Calculated properties

## bare W(110), surface W atom (bonded to 10 W, and to O and C of the adsorbate; level with the adsorbate-free surface's top heavy atom) beside reacted CoCp(CO)2 (split into C6H5CoO (on W) and CO (on W)), coverage 0.88 per nm²
r²SCAN ΔSCF on r²SCAN+rVV10 geometries results
remark: its lab check passed, but had no case like this; other products may be lower
W 4f7/2 core-electron binding energy (CEBE) from EF on a scale anchored to one measured line: 31.48 eV
W 4f7/2 binding energy shift relative to the substrate peak: 0.09 eV
initial-state contribution to the substrate-referenced tungsten 4f7/2 binding-energy shift: 0.21 eV
W 4f7/2 XPS shift due to final-state effects, measured from the substrate's own peak: -0.12 eV